According to PBE+D3(BJ), V4SSe7 [P3m1] has a formation energy per atom of -0.73 eV per atom.

At the DFT (r2SCAN) level, PtAgCuAl [#47] shows a cell parameter along the b axis of 3.899 angstrom, a lattice constant c of 4.158 angstrom, a crystallographic density Dx of 11.34 g cm⁻³ and an average nearest-neighbor distance of 2.638 angstrom.

According to DFT-PBEsol, YLu3Ni4Sb4 [#215] (at 3 GPa) (remark: without LO-TO splitting) has a top zone-centre optical mode of 231 1/cm.

At the DFT-PBE level, Pt6GaBi [#123] shows a volume of 16.7 Å³/atom.